Relaxed structures from a DFT study of S at the asymmetric 60° grain boundary (-9 3 4)/(-5 -1 20) in C11b MoSi2

They can include metastable forms and reference structures, such as a clean host or a free molecule. Learned potentials proposed many of the starting structures, and made any amorphous part.

The guest in the perfect crystal (Mo96SSi192), relaxed in r2SCAN:
289
Lattice="16.3259 0 0 6.2792 15.6866 0 -6.9071 6.6368 15.0217" pbc="T T T"
Mo 3.146 7.842 0.003
Si 8.169 1.284 0.103
S 17.01 2.457 0.065
Si 11.309 9.137 0.106
Si 19.476 10.465 0.213
Mo 8.162 3.905 0.314
Mo 11.317 11.742 0.315
Si 15.004 2.169 0.443
Si 16.284 5.192 0.429
Si 19.475 13.041 0.42
Si 8.165 6.524 0.526
Si 11.337 14.342 0.528
Mo 16.331 7.785 0.628
Mo 19.48 15.697 0.632
Si 5.076 1.217 0.748
Si 8.171 9.087 0.732
Si 16.336 10.41 0.839
Si 12.83 2.6 0.914
Mo 5.041 3.853 0.948
Mo 8.177 11.699 0.942
Si 16.335 12.977 1.046
Si 13.163 5.169 1.054
Si 5.039 6.471 1.154
Si 8.202 14.282 1.157
Mo 13.184 7.754 1.257
Mo 16.338 15.596 1.256
Si 2.041 1.109 1.441
Si 5.033 9.037 1.358
Si 10.009 2.524 1.476
Si 13.198 10.36 1.466
Mo 1.901 3.775 1.559
Mo 5.037 11.658 1.568
Si 10.029 5.103 1.679
Si 13.205 12.921 1.674
Si 1.892 6.413 1.778
Si 5.04 14.254 1.77
Mo 10.05 7.702 1.882
Mo 13.21 15.537 1.884
Si 18.22 8.983 1.983
Si 6.927 2.467 2.099
Si 10.059 10.31 2.093
Mo 18.224 11.599 2.19
Si 15.119 1.049 2.341
Mo 15.026 3.783 2.27
Si 6.924 5.042 2.304
Si 10.072 12.865 2.303
Si 15.069 6.379 2.415
Si 18.218 14.206 2.4
Mo 6.915 7.652 2.507
Mo 10.096 15.465 2.525
Si 15.079 8.934 2.61
Si 3.818 2.418 2.735
Si 6.918 10.261 2.718
Si 18.184 16.755 2.666
Mo 15.085 11.543 2.82
Mo 11.901 3.717 2.854
Si 3.812 4.997 2.939
Si 6.927 12.82 2.933
Si 11.926 6.328 3.041
Si 15.085 14.151 3.035
Mo 3.778 7.598 3.129
Mo 6.962 15.43 3.146
Si 11.938 8.885 3.239
Si 15.077 16.72 3.248
Si 3.778 10.211 3.342
Si 0.677 2.385 3.378
Mo 11.947 11.49 3.449
Mo 8.795 3.653 3.454
Si 0.632 4.944 3.555
Si 3.776 12.771 3.557
Si 8.795 6.272 3.662
Si 11.964 14.093 3.669
Mo 0.642 7.546 3.756
Mo 3.759 15.37 3.794
Si 8.8 8.834 3.865
Si 11.96 16.668 3.876
Si 13.78 2.338 4.028
Si 16.966 10.159 3.967
Mo 5.668 3.602 4.075
Mo 8.805 11.441 4.076
Si 13.805 4.899 4.197
Si 16.966 12.723 4.175
Si 5.667 6.22 4.287
Si 8.832 14.036 4.306
Mo 13.82 7.5 4.39
Mo 16.963 15.336 4.394
Si 5.661 8.783 4.488
Si 8.825 16.617 4.509
Si 10.665 2.268 4.617
Si 13.828 10.109 4.595
Mo 2.533 3.553 4.686
Mo 5.663 11.394 4.697
Si 10.663 4.847 4.828
Si 13.833 12.672 4.804
Si 2.523 6.165 4.907
Si 5.666 13.989 4.933
Mo 10.68 7.451 5.015
Mo 13.831 15.287 5.016
Si 2.523 8.73 5.112
Si 10.688 10.059 5.223
Si 5.671 16.568 5.163
Si 13.827 17.902 5.231
Mo -0.616 3.495 5.33
Mo 2.522 11.34 5.324
Si 7.544 4.787 5.434
Si 10.696 12.621 5.433
Si -0.618 6.115 5.533
Mo 7.544 7.4 5.64
Si 2.506 13.938 5.562
Mo 10.694 15.237 5.643
Si 15.711 8.68 5.735
Si 7.545 10.009 5.848
Si 18.836 16.518 5.767
Mo 15.711 11.291 5.948
Si 10.694 17.852 5.852
Mo 12.558 3.452 5.961
Si 4.412 4.736 6.056
Si 7.55 12.571 6.059
Si 12.565 6.067 6.163
Si 15.707 13.9 6.167
Mo 4.405 7.347 6.26
Mo 7.55 15.187 6.26
Si 12.571 8.633 6.363
Si 15.706 16.47 6.376
Si 4.404 9.958 6.471
Si 7.552 17.803 6.48
Mo 9.425 3.4 6.582
Mo 12.573 11.242 6.576
Si 1.268 4.682 6.676
Si 4.404 12.52 6.683
Si 9.426 6.016 6.789
Si 12.575 13.853 6.789
Mo 1.267 7.293 6.882
Mo 4.403 15.135 6.891
Si 9.43 8.583 6.989
Si 12.573 16.421 6.997
Si 1.266 9.906 7.094
Si 4.402 17.75 7.109
Mo 6.29 3.349 7.203
Mo 9.432 11.192 7.207
Si -1.871 4.631 7.302
Si 1.262 12.471 7.308
Si 6.287 5.963 7.41
Si 9.435 13.803 7.416
Mo -1.871 7.244 7.507
Mo 1.262 15.086 7.52
Si 6.286 8.53 7.612
Si 9.435 16.37 7.621
Si 14.458 9.858 7.714
Si 17.586 17.699 7.733
Mo 6.289 11.142 7.827
Mo 9.43 18.983 7.821
Si 11.313 4.581 7.931
Si 14.455 12.426 7.927
Si 3.146 5.91 8.03
Si 6.29 13.753 8.041
Mo 11.315 7.196 8.135
Mo 14.453 15.039 8.143
Si 3.145 8.477 8.236
Si 6.291 16.319 8.248
Si 11.319 9.811 8.342
Si 14.45 17.65 8.354
Mo 6.291 18.931 8.449
Mo 3.146 11.091 8.451
Si 8.171 4.529 8.554
Si 11.319 12.379 8.551
Si 0.012 5.856 8.652
Si 3.146 13.703 8.666
Mo 8.174 7.146 8.769
Mo 11.315 14.988 8.768
Si 0.011 8.426 8.858
Si 3.148 16.27 8.874
Si 8.174 9.764 8.966
Si 11.313 17.6 8.976
Mo 0.009 11.041 9.075
Mo 3.152 18.88 9.075
Si 5.03 4.477 9.177
Si 8.174 12.327 9.18
Si -3.116 5.801 9.268
Si 0.007 13.656 9.288
Mo 5.027 7.093 9.388
Mo 8.175 14.936 9.391
Si 13.208 8.376 9.474
Si 16.333 16.222 9.498
Si 5.021 9.712 9.591
Si 8.173 17.547 9.601
Mo 13.202 10.992 9.7
Mo 16.335 18.833 9.704
Si 1.889 4.425 9.799
Si 5.028 12.278 9.803
Si 10.071 5.748 9.882
Si 13.2 13.61 9.909
Mo 1.889 7.041 10.009
Mo 5.032 14.887 10.017
Si 10.068 8.328 10.093
Si 13.195 16.173 10.122
Si 1.884 9.658 10.216
Si 5.035 17.497 10.226
Mo 10.069 10.944 10.337
Mo 13.196 18.785 10.332
Si 1.884 12.23 10.426
Si 5.038 20.06 10.426
Si 6.908 5.7 10.515
Si 10.057 13.557 10.539
Mo -1.239 6.989 10.633
Mo 1.889 14.84 10.643
Si 6.903 8.284 10.698
Si 10.057 16.121 10.746
Si -1.238 9.606 10.836
Mo 6.913 10.891 10.947
Si 1.894 17.448 10.852
Si -1.241 12.18 11.048
Mo 10.055 18.731 10.953
Si 1.903 20.006 11.049
Si 3.749 5.646 11.142
Mo -4.36 6.922 11.236
Si 6.913 13.508 11.163
Si 3.754 8.227 11.35
Mo -1.248 14.791 11.271
Si 11.969 9.562 11.447
Si 6.917 16.07 11.371
Si 15.079 17.401 11.48
Mo 3.758 10.846 11.574
Mo 6.919 18.68 11.579
Si 11.965 12.14 11.658
Si 15.083 19.963 11.674
Si 0.636 5.601 11.782
Si 3.766 13.461 11.786
Mo 8.834 6.888 11.867
Mo 11.941 14.737 11.899
Si 0.636 8.172 11.986
Si 3.775 16.023 11.995
Si 8.821 9.533 12.061
Si 11.94 17.351 12.106
Mo 0.628 10.792 12.203
Mo 3.781 18.629 12.206
Si 8.791 12.086 12.308
Si 11.933 19.912 12.304
Si -2.482 5.544 12.403
Si 0.63 13.411 12.413
Mo 5.626 6.829 12.492
Mo 8.803 14.686 12.52
Si -2.47 8.109 12.588
Si 0.636 15.975 12.623
Si 5.594 9.487 12.695
Si 8.801 17.298 12.73
Mo -2.498 10.742 12.823
Mo 0.641 18.588 12.834
Si 5.631 12.043 12.924
Si 8.801 19.862 12.935
Si -2.498 13.359 13.039
Si 0.661 21.172 13.025
Mo 2.514 6.79 13.139
Si 10.784 8.016 13.107
Mo 5.652 14.641 13.143
Si 2.494 9.411 13.344
Si 13.823 15.925 13.25
Si 5.664 17.247 13.354
Si 7.437 7.997 13.522
Mo 10.692 10.663 13.46
Si 2.489 11.991 13.548
Mo 13.827 18.547 13.461
Si 5.669 19.809 13.56
Si 10.681 13.302 13.668
Si 13.832 21.142 13.675
Mo -0.614 6.738 13.769
Mo 2.512 14.592 13.771
Si 10.684 15.871 13.877
Si -0.603 9.354 13.975
Mo 7.465 10.681 14.041
Si 2.523 17.197 13.981
Mo 10.689 18.487 14.087
Si -0.615 11.93 14.184
Si 2.542 19.753 14.184
Si 7.529 13.269 14.29
Si 10.684 21.094 14.301
Mo -3.734 6.683 14.393
Mo -0.624 14.54 14.399
Si 4.349 7.964 14.462
Si 7.543 15.822 14.502
Si -3.589 9.284 14.572
Si -0.617 17.151 14.609
Mo 4.354 10.609 14.698
Mo 7.549 18.432 14.711
Si -3.733 11.881 14.81
Si -0.603 19.718 14.812
Si 4.386 13.217 14.918
Si 7.548 21.04 14.921
Mo -6.84 6.665 15.015

The guest in the perfect crystal (Mo96SSi192), relaxed in r2SCAN:
289
Lattice="16.3259 0 0 6.2792 15.6866 0 -6.9071 6.6368 15.0217" pbc="T T T"
Mo 3.148 7.85 0.003
Si 8.165 1.288 0.109
Si 11.304 9.133 0.104
Mo 6.301 15.663 0.099
Si 19.472 10.46 0.209
Mo 8.164 3.903 0.317
Mo 11.308 11.743 0.315
Si 16.321 5.178 0.38
Si 19.464 13.018 0.421
Si 8.164 6.518 0.525
Si 11.337 14.339 0.542
Mo 16.329 7.791 0.627
Si 5.057 1.232 0.745
Si 16.433 2.513 0.725
Si 8.166 9.083 0.732
Mo 19.448 15.625 0.657
Si 16.328 10.404 0.836
Si 13.143 2.6 0.928
Mo 8.169 11.693 0.946
Mo 5.042 3.86 0.954
Si 13.178 5.156 1.039
Si 16.325 12.97 1.045
Si 5.033 6.471 1.152
Si 8.163 14.284 1.159
Mo 13.184 7.748 1.255
Mo 16.329 15.588 1.257
Si 1.979 1.142 1.398
Si 5.028 9.033 1.358
Si 10.038 2.524 1.475
Si 13.189 10.357 1.462
Mo 1.919 3.812 1.585
Mo 5.024 11.642 1.572
Si 10.044 5.09 1.674
Si 13.197 12.92 1.672
Si 1.892 6.422 1.778
Si 5.032 14.234 1.783
Mo 10.048 7.699 1.88
Mo 13.198 15.538 1.883
Si 18.211 8.981 1.977
Si 15.005 1.089 2.055
Si 6.919 2.47 2.099
Si 10.05 10.308 2.09
Mo 15.051 3.76 2.22
Mo 18.211 11.59 2.193
Si 6.92 5.042 2.304
Si 10.055 12.871 2.299
Si 15.07 6.371 2.403
Si 18.19 14.187 2.43
Mo 6.912 7.65 2.508
Mo 10.068 15.48 2.513
Si 15.074 8.931 2.601
Si 18.19 16.767 2.633
Si 3.797 2.419 2.738
Si 6.91 10.259 2.715
Mo 11.925 3.708 2.835
Mo 15.073 11.54 2.817
Si 3.8 4.998 2.944
Si 6.912 12.819 2.934
Si 11.929 6.318 3.03
Si 15.072 14.151 3.034
Mo 3.772 7.598 3.132
Mo 6.912 15.44 3.141
Si 11.933 8.882 3.232
Si 15.073 16.723 3.242
Si 3.769 10.208 3.341
Si 0.644 2.362 3.404
Mo 8.795 3.652 3.448
Mo 11.937 11.491 3.443
Si 0.635 4.948 3.568
Si 3.766 12.77 3.552
Si 8.795 6.267 3.656
Si 11.945 14.099 3.66
Mo 0.63 7.543 3.754
Mo 3.757 15.378 3.771
Si 8.794 8.832 3.859
Si 11.944 16.671 3.867
Si 13.801 2.316 3.996
Si 16.956 10.156 3.964
Mo 5.66 3.602 4.076
Mo 8.795 11.443 4.072
Si 13.799 4.894 4.201
Si 16.952 12.72 4.177
Si 5.66 6.219 4.284
Si 8.797 14.051 4.285
Mo 13.817 7.497 4.381
Mo 16.951 15.337 4.388
Si 5.653 8.782 4.485
Si 8.804 16.615 4.497
Si 10.671 2.267 4.604
Si 13.819 10.108 4.586
Mo 2.519 3.55 4.694
Mo 5.652 11.392 4.699
Si 10.671 4.838 4.809
Si 13.821 12.675 4.797
Si 2.517 6.166 4.907
Si 5.652 14.001 4.912
Mo 10.678 7.448 5.01
Mo 13.819 15.29 5.009
Si 2.513 8.73 5.109
Si 5.648 16.564 5.126
Si 10.681 10.06 5.212
Si 13.82 17.903 5.224
Mo -0.63 3.498 5.32
Mo 2.51 11.339 5.322
Si 7.539 4.786 5.427
Si 10.681 12.628 5.418
Si -0.626 6.114 5.531
Si 2.504 13.948 5.541
Mo 7.537 7.398 5.633
Mo 10.68 15.239 5.633
Si 15.701 8.68 5.731
Si 18.831 16.519 5.748
Si 7.535 10.01 5.837
Si 10.681 17.851 5.849
Mo 15.7 11.291 5.944
Mo 12.558 3.448 5.952
Si 7.537 12.577 6.049
Si 4.401 4.733 6.054
Si 12.562 6.061 6.153
Si 15.699 13.906 6.158
Mo 4.395 7.345 6.26
Mo 7.537 15.188 6.263
Si 12.567 8.63 6.353
Si 15.698 16.474 6.368
Si 4.39 9.959 6.465
Si 7.538 17.798 6.476
Mo 9.42 3.4 6.575
Mo 12.564 11.245 6.565
Si 1.256 4.679 6.675
Si 4.39 12.527 6.672
Si 9.419 6.012 6.78
Si 12.566 13.861 6.777
Mo 1.255 7.293 6.882
Mo 4.393 15.137 6.886
Si 9.424 8.576 6.974
Si 12.562 16.424 6.989
Si 1.253 9.908 7.09
Si 4.394 17.748 7.101
Mo 6.28 3.349 7.199
Mo 9.425 11.194 7.198
Si -1.881 4.628 7.3
Si 1.252 12.476 7.3
Si 6.278 5.96 7.404
Si 9.423 13.81 7.404
Mo -1.878 7.243 7.506
Mo 17.58 15.089 7.513
Si 6.27 8.525 7.602
Si 9.422 16.372 7.615
Si 14.449 9.861 7.709
Si 17.58 17.7 7.726
Mo 6.274 11.143 7.825
Mo 9.418 18.982 7.822
Si 11.304 4.579 7.927
Si 14.45 12.433 7.917
Si 3.13 5.905 8.025
Si 6.276 13.759 8.031
Mo 11.315 7.189 8.124
Mo 14.444 15.042 8.135
Si 3.13 8.476 8.232
Si 6.278 16.321 8.242
Si 11.318 9.816 8.318
Si 14.442 17.651 8.349
Mo 3.133 11.094 8.445
Mo 6.279 18.932 8.448
Si 8.161 4.528 8.542
Si 11.323 12.394 8.523
Si 0.002 5.856 8.652
Si 3.131 13.71 8.657
Mo 8.162 7.149 8.756
Mo 11.305 14.991 8.761
Si 0.001 8.428 8.857
Si 8.151 9.766 8.911
Si 3.137 16.272 8.868
Si 11.303 17.599 8.972
Mo -0.001 11.043 9.072
Mo 3.14 18.883 9.076
Si 5.02 4.476 9.175
Si 8.159 12.344 9.158
Si -3.118 5.798 9.257
Si -0.002 13.659 9.285
Mo 5.005 7.086 9.379
Mo 8.164 14.936 9.389
Si 13.209 8.376 9.466
Si 16.326 16.224 9.493
Si 4.997 9.714 9.576
Si 8.163 17.547 9.599
Mo 13.196 11.003 9.685
Mo 16.327 18.835 9.698
Si 1.878 4.424 9.799
Si 4.993 12.293 9.785
Si 10.039 5.742 9.905
Si 13.193 13.612 9.908
Mo 1.876 7.041 10.009
Si 10.113 8.296 10.041
Mo 5.021 14.889 10.014
Si 13.189 16.174 10.117
Si 1.875 9.661 10.216
Si 5.024 17.498 10.225
Mo 10.069 10.957 10.299
Mo 13.183 18.784 10.324
Si 1.873 12.233 10.424
Si 5.027 20.061 10.427
Si 6.91 5.691 10.528
Si 10.052 13.564 10.533
Mo -1.256 6.992 10.635
Mo 1.881 14.841 10.639
Si 6.817 8.242 10.696
Si 10.048 16.121 10.748
Si -1.244 9.615 10.84
Mo 6.875 10.906 10.935
Si 1.88 17.45 10.854
Mo 10.045 18.731 10.951
Si 3.736 5.645 11.143
Si -1.25 12.181 11.053
Si 1.887 20.009 11.054
Mo -4.376 6.933 11.236
Si 6.902 13.513 11.161
Mo -1.253 14.792 11.267
Si 3.737 8.223 11.354
Si 11.977 9.606 11.389
Si 6.909 16.071 11.373
Si 15.071 17.402 11.476
Si 8.688 9.493 11.59
Mo 3.752 10.85 11.567
Mo 6.906 18.681 11.578
Si 11.943 12.146 11.687
Si 15.067 19.968 11.67
Si 0.626 5.605 11.785
Mo 8.77 6.885 11.797
Si 3.76 13.46 11.788
Mo 11.937 14.739 11.889
Si 0.63 8.177 11.991
Si 3.765 16.022 11.996
Si 11.936 17.348 12.103
Mo 0.63 10.792 12.203
Mo 3.769 18.634 12.207
Si 8.8 12.064 12.341
Si 11.926 19.907 12.305
Si -2.489 5.541 12.41
Si 0.629 13.407 12.415
Mo 5.62 6.831 12.496
Mo 8.792 14.681 12.516
Si -2.446 8.125 12.609
Si 0.629 15.976 12.622
Si 5.575 9.501 12.665
Si 8.791 17.293 12.727
Mo -2.5 10.739 12.829
Mo 0.631 18.59 12.833
Si 5.644 12.044 12.943
Si 8.787 19.858 12.933
Si -2.495 13.361 13.039
Mo 2.51 6.79 13.141
Mo 5.646 14.638 13.143
Si 0.595 21.204 13.05
Si 11.196 8.146 13.15
Si 13.817 15.926 13.248
Si 2.499 9.414 13.351
Mo 10.777 10.711 13.438
Si 5.652 17.246 13.355
Mo 13.814 18.539 13.459
S 9.113 8.716 13.621
Si 2.507 11.979 13.561
Si 5.659 19.809 13.562
Si 10.694 13.304 13.664
Si 13.849 21.153 13.663
Mo -0.623 6.74 13.774
Mo 2.511 14.588 13.772
Si 10.679 15.868 13.873
Si 7.023 8.073 13.978
Si -0.613 9.363 13.985
Si 2.509 17.198 13.981
Mo 7.438 10.655 14.101
Mo 10.675 18.481 14.084
Si -0.62 11.929 14.187
Si 2.519 19.756 14.19
Si 7.521 13.252 14.295
Si 10.654 21.075 14.297
Mo -3.735 6.677 14.418
Mo -0.625 14.54 14.396
Si 4.334 7.972 14.512
Si 7.535 15.817 14.499
Si -0.625 17.15 14.609
Si -3.688 9.341 14.677
Mo 4.388 10.586 14.711
Mo 7.54 18.428 14.709
Si -3.756 11.895 14.807
Si -0.623 19.712 14.829
Si 4.383 13.208 14.922
Si 7.541 21.039 14.923

The guest in the perfect crystal (Mo96SSi192), relaxed in r2SCAN:
289
Lattice="16.3259 0 0 6.2792 15.6866 0 -6.9071 6.6368 15.0217" pbc="T T T"
Mo 3.143 7.843 0.01
Mo 6.289 15.679 0.032
Si 8.171 1.288 0.122
Si 11.31 9.129 0.111
Si 19.468 10.454 0.222
Mo 8.174 3.902 0.327
Mo 11.316 11.738 0.324
Si 16.367 2.578 0.387
Si 16.338 5.186 0.449
Si 19.463 13.012 0.438
Si 8.171 6.516 0.535
Si 11.331 14.344 0.545
Mo 16.331 7.783 0.628
Si 8.17 9.079 0.738
Mo 19.45 15.613 0.671
Si 5.051 1.234 0.752
Si 16.33 10.403 0.845
Si 13.173 2.565 0.886
Mo 5.037 3.852 0.956
Mo 8.171 11.69 0.951
Si 13.177 5.142 1.084
Si 16.326 12.969 1.059
Si 5.036 6.468 1.164
Si 8.182 14.291 1.176
Mo 13.196 7.741 1.257
Mo 16.327 15.588 1.271
Si 1.925 1.166 1.396
Si 5.028 9.029 1.365
Si 10.048 2.518 1.484
Si 13.196 10.355 1.466
Mo 1.901 3.799 1.58
Mo 5.027 11.639 1.577
Si 10.049 5.088 1.686
Si 13.201 12.923 1.678
Si 1.894 6.414 1.789
Si 5.023 14.24 1.806
Mo 10.055 7.696 1.887
Mo 13.199 15.54 1.892
Si 15.057 1.115 2.031
Si 18.214 8.976 1.99
Si 6.921 2.469 2.106
Si 10.058 10.308 2.092
Mo 15.069 3.747 2.208
Mo 18.209 11.585 2.203
Si 6.918 5.037 2.309
Si 10.062 12.874 2.301
Si 15.075 6.362 2.413
Si 18.199 14.193 2.431
Mo 6.914 7.648 2.517
Mo 10.062 15.488 2.519
Si 15.078 8.927 2.611
Si 18.201 16.769 2.637
Si 3.788 2.416 2.737
Si 6.912 10.258 2.719
Mo 11.934 3.7 2.834
Mo 15.077 11.539 2.824
Si 3.784 4.986 2.941
Si 6.913 12.823 2.929
Si 11.935 6.313 3.036
Si 15.076 14.155 3.041
Mo 3.771 7.595 3.14
Mo 6.913 15.437 3.141
Si 11.942 8.879 3.233
Si 3.766 10.207 3.347
Si 15.075 16.726 3.251
Si 0.638 2.361 3.37
Mo 11.943 11.493 3.445
Mo 8.798 3.654 3.459
Si 0.635 4.932 3.563
Si 3.763 12.772 3.557
Si 8.797 6.265 3.663
Si 11.948 14.109 3.66
Mo 0.631 7.541 3.76
Mo 3.766 15.386 3.774
Si 8.801 8.83 3.855
Si 11.944 16.677 3.873
Si 13.811 2.312 3.992
Si 16.954 10.156 3.971
Mo 5.661 3.604 4.083
Mo 8.8 11.446 4.069
Si 13.819 4.881 4.187
Si 16.951 12.724 4.184
Si 5.657 6.215 4.289
Si 8.801 14.06 4.284
Mo 13.823 7.493 4.385
Mo 16.954 15.341 4.398
Si 5.647 8.779 4.484
Si 8.803 16.623 4.498
Si 10.673 2.268 4.613
Si 13.825 10.11 4.589
Mo 2.518 3.549 4.703
Mo 5.649 11.395 4.697
Si 10.678 4.835 4.812
Si 13.826 12.682 4.799
Si 2.511 6.159 4.91
Si 5.65 14.009 4.912
Mo 10.687 7.446 5.012
Mo 13.822 15.295 5.019
Si 2.507 8.727 5.114
Si 5.652 16.572 5.126
Si 10.692 10.065 5.198
Si 13.821 17.908 5.233
Mo -0.624 3.497 5.328
Mo 2.506 11.342 5.326
Si 7.541 4.788 5.434
Si 10.697 12.644 5.402
Si -0.623 6.109 5.535
Si 2.502 13.958 5.542
Mo 7.54 7.403 5.645
Mo 10.685 15.246 5.638
Si 15.703 8.678 5.739
Si 7.53 10.019 5.804
Si 18.835 16.525 5.753
Si 10.684 17.856 5.855
Mo 12.562 3.449 5.958
Mo 15.7 11.293 5.953
Si 7.534 12.595 6.031
Si 4.401 4.733 6.06
Si 12.582 6.051 6.141
Si 15.699 13.91 6.168
Mo 4.39 7.344 6.265
Si 12.583 8.631 6.349
Mo 7.539 15.193 6.263
Si 15.7 16.478 6.378
Si 4.376 9.964 6.457
Si 7.54 17.802 6.479
Mo 9.421 3.409 6.591
Mo 12.572 11.25 6.566
Si 1.254 4.677 6.681
Si 4.371 12.542 6.663
Si 9.417 6.015 6.794
Si 12.571 13.865 6.784
Mo 1.253 7.293 6.889
Si 9.463 8.571 6.941
Mo 4.392 15.144 6.892
Si 12.567 16.431 6.998
Si 1.249 9.91 7.097
Si 4.397 17.751 7.107
Mo 6.287 3.359 7.214
Mo 9.44 11.216 7.16
Si -1.876 4.627 7.309
Si 1.248 12.482 7.307
Si 6.288 5.964 7.416
Si 9.43 13.821 7.4
Mo -1.878 7.243 7.516
Mo 1.254 15.094 7.523
Si 6.225 8.519 7.586
Si 9.426 16.378 7.619
Si 14.455 9.863 7.72
Si 17.583 17.705 7.736
Mo 6.249 11.164 7.795
Mo 9.421 18.985 7.831
Si 11.313 4.579 7.935
Si 14.45 12.432 7.932
Si 3.113 5.898 8.025
Si 6.271 13.77 8.029
Mo 11.335 7.183 8.114
Mo 14.447 15.045 8.149
Si 3.115 8.478 8.236
Si 6.28 16.327 8.245
Si 11.345 9.842 8.294
Mo 3.127 11.098 8.448
Si 14.447 17.659 8.361
Si 11.322 12.397 8.535
Mo 6.282 18.934 8.458
Si 8.167 4.546 8.566
Si 8.094 9.826 8.621
Si 0.003 5.857 8.666
Si 3.131 13.713 8.665
Mo 8.168 7.203 8.783
Mo 11.313 14.997 8.765
Si 0.004 8.427 8.872
Si 3.139 16.275 8.876
Si 11.309 17.605 8.983
Mo 0.002 11.043 9.084
Mo 3.144 18.886 9.089
Si 5.019 4.478 9.187
Si 8.161 12.362 9.156
Si -3.11 5.798 9.289
Si 0.001 13.659 9.296
Mo 4.988 7.08 9.378
Mo 8.165 14.945 9.384
Si 13.241 8.38 9.49
Si 16.329 16.227 9.505
Si 4.967 9.739 9.564
Si 8.166 17.55 9.605
Mo 13.201 10.991 9.708
Mo 16.331 18.85 9.72
Si 1.883 4.425 9.813
Si 5.002 12.295 9.794
Si 10.046 5.757 9.933
Si 13.196 13.611 9.918
Mo 1.882 7.042 10.022
Si 10.403 8.279 10.019
Mo 5.02 14.893 10.018
Si 13.192 16.177 10.129
Si 1.874 9.662 10.229
Si 5.028 17.499 10.233
Mo 10.099 10.986 10.261
Mo 13.192 18.799 10.344
Si 1.88 12.23 10.439
Si 5.035 20.061 10.442
Si 10.059 13.571 10.531
Si 6.92 5.706 10.555
Mo -1.251 6.992 10.654
Mo 1.885 14.84 10.651
Si 10.053 16.123 10.749
Si 6.547 8.216 10.785
Si 8.529 9.186 10.751
Si -1.241 9.612 10.862
Mo 6.837 10.933 10.911
Si 1.888 17.45 10.863
Mo 10.052 18.733 10.965
Si -1.249 12.178 11.067
Si 1.902 20.01 11.072
Si 3.746 5.645 11.176
Si 6.899 13.519 11.16
Mo -4.36 6.932 11.311
Mo -1.252 14.79 11.279
Si 3.722 8.227 11.388
Si 6.911 16.071 11.375
Si 11.984 9.577 11.51
Si 15.075 17.4 11.49
Mo 3.76 10.839 11.59
Mo 6.914 18.681 11.589
Si 11.941 12.136 11.683
Si 15.078 19.967 11.709
Si 0.635 5.605 11.802
Si 3.765 13.457 11.796
Mo 11.938 14.736 11.904
Mo 8.807 6.91 11.961
Si 0.634 8.175 12.01
Si 3.772 16.019 12.005
Si 11.936 17.347 12.113
Mo 0.629 10.79 12.219
Mo 3.777 18.629 12.217
Si 8.786 12.084 12.264
Si 11.925 19.908 12.328
Si -2.471 5.539 12.441
Si 0.632 13.405 12.427
Mo 8.796 14.67 12.518
Mo 5.642 6.83 12.571
Si -2.476 8.122 12.644
Si 0.634 15.97 12.634
Si 8.795 17.292 12.736
S 8.932 9.279 12.77
Si 5.62 9.474 12.777
Mo 0.634 18.585 12.847
Mo -2.51 10.741 12.855
Si 5.648 12.034 12.936
Si 8.792 19.857 12.948
Si -2.503 13.355 13.051
Si 0.651 21.168 13.074
Mo 2.52 6.79 13.158
Mo 5.657 14.632 13.154
Si 13.821 15.919 13.26
Si 10.82 7.996 13.352
Si 2.508 9.41 13.372
Si 5.659 17.243 13.363
Mo 10.679 10.661 13.473
Mo 13.82 18.534 13.473
Si 2.515 11.975 13.573
Si 5.667 19.806 13.575
Si 10.682 13.298 13.671
Si 13.812 21.116 13.704
Mo -0.611 6.739 13.786
Mo 2.518 14.584 13.781
Si 10.68 15.865 13.881
Si 7.451 7.941 14.022
Si -0.613 9.357 13.998
Si 2.521 17.193 13.991
Mo 7.546 10.61 14.096
Mo 10.677 18.475 14.095
Si -0.614 11.926 14.202
Si 2.531 19.751 14.204
Si 7.539 13.247 14.297
Si 10.655 21.074 14.331
Mo -3.727 6.665 14.43
Mo -0.622 14.535 14.408
Si 4.379 7.97 14.532
Si 7.542 15.814 14.504
Si -3.728 9.305 14.646
Si -0.622 17.143 14.619
Mo 4.411 10.59 14.728
Mo 7.544 18.425 14.719
Si -3.732 11.882 14.849
Si -0.619 19.7 14.84
Si 4.399 13.202 14.927
Si 7.543 21.039 14.936
